According to r²SCAN, LaRhAl2 [Cmcm] has a net magnetic moment μ of 0.00 μB/atom. According to HSE, rhombohedral AlPtPdHf2Sb [R3m] has a computed band-gap energy of 1.18 eV. At the r²SCAN level, the orthorhombic Al2Ag6Mg (0 1 3) surface [Immm] shows a workfunction of 4.45 eV. According to r2SCAN+rVV10, tetragonal Sn2AlCuP4 [I-4] has a computed band-gap energy of 1.01 eV. According to HSE06, as a correction to r2SCAN+rVV10, the tetragonal MgLiKTe2 (1 0 0) surface [I-4m2] (against: InP) has a HSE06 ionisation potential (IP) of 5.26 eV and an EA (HSE06) of 2.26 eV. At the GGA-PBEsol level, tetragonal AlOs4TaTiSc [P4/mmm] shows a volume of 14.9 Å3/atom. At the r²SCAN level, tetragonal PtFe2 [I41/amd] shows a density ρ of 12.69 g/cc, an energy relative to the most stable decomposition products of 34 meV per atom, a cohesive energy of 5.22 eV per atom and a N(E_F) of 0.64 per eV per atom. At the HSE level, hexagonal WO3 (tungstia) [P63cm] shows a net magnetic moment μ of 0.00 μB/atom.